GFN1-xTB (tight binding) gives 1T-NbSe2 in P-3m1 an elastic stiffness c13 of 62.27 GPa, an elastic stiffness c33 of 182.4 GPa, an elastic stiffness c44 of 39.90 GPa and a ν_VRH of 0.323.

r2SCAN gives Pt5Zn in P4/mmm a crystallographic density Dx of 19.30 g/cm^3, an average nearest-neighbor distance ⟨dNN⟩ of 2.719 Å, a lattice parameter a of 2.776 Å, a c-axis length of 11.62 Å and a mean distance between the zinc site and the 12 closest atoms of 2.700 Å.

PET-OMat-S (machine-learned potential) predicts that Hf4NbMoN6 in Amm2 has a bulk modulus K of 275 GPa.

HSE03 gives YGe2TaO8 in I-4m2 a calculated minimum direct energy gap of 5.198 eV.